Computed values

* Ru(0001) surface with a (2×2) overlayer of O in hcp hollows at 0.25 ML coverage, band of the antisymmetric C-H stretch of CH3 bonded to N (the 2nd highest in wavenumber of 3 such; 2 modes per cell) at the reacting site after the step Hf(NMe2)4 → Hf(NMe2)3* + NMe2*, A_cell = 1.0 nm²: r2SCAN+rVV10 (remark: not checked against measurements; the product may have lower forms) infrared intensity (per cell, field normal to the surface) 11 km/mol
* hydroxylated (0001) surface of α-Al2O3 at a bridging OH coverage of 15.3 nm⁻², band of the bend of OH bonded to two Al (the 3rd highest in wavenumber of 3 such; 2 modes per cell) at the reacting site before the step Ru(dmbd)(CO)3 → Ru(dmbd)(CO)2* + CO (dmbd = 2,3-dimethylbutadiene), A_cell = 1.4 nm²: rev-vdW-DF2 (remark: not checked against measurements; less sure, as it couples to atoms that were held) infrared intensity (per cell, field normal to the surface) 5.9 km/mol